Computed values

- TiZrSn₂P₂ in #99: PET-MAD-S 1.6 (machine-learned potential) min. optical phonon freq. at Γ (imag. as negative) -30.67 cm^-1
- Ba₂GaO₃Br in #129: MACE-MPA-0+D3(BJ) (machine-learned potential) min. optical phonon freq. at Γ (imag. as negative) 34.92 cm^-1
- ZrAuAl in #194: DFT-PBEsol min. optical phonon freq. at Γ (imag. as negative) -48.74 cm^-1
- CuAu-I ordered In₀.₅Ga₀.₅As, +2% [001] uniaxial strain: DFT-r2SCAN (remark: doubtful: the differences between the cells may be largely numerical noise or rounding) min. optical phonon freq. at Γ (imag. as negative) 67.33 cm^-1
- Pt₇Mg in #225: EAM (force field) min. optical phonon freq. at Γ (imag. as negative) 60.29 cm^-1
- Ga₄AlAs₃Sb₂ in #160, +2.4% biaxial strain in (10-10), no Poisson relaxation: DFT-r2SCAN min. optical phonon freq. at Γ (imag. as negative) 39.80 cm^-1
- In3Ga2P4Sb in R3m, +1.6% biaxial strain in the (0001) plane: PET-OMAD-S (machine-learned potential) min. optical phonon freq. at Γ (imag. as negative) 29.95 cm^-1
- germanium carbide in #187, -1% equibiaxial strain in (0001): DFT-PBEsol min. optical phonon freq. at Γ (imag. as negative) 95.47 cm^-1